Calculations on Zn4SiGeSe8 (space group No. 82) with optPBE-vdW (remark: doubtful: it includes the strain energy of another functional's geometry) yield a mixing energy relative to Zn2SiSe4 and Zn2GeSe4 in the I-42d structure of 1.123 meV per atom.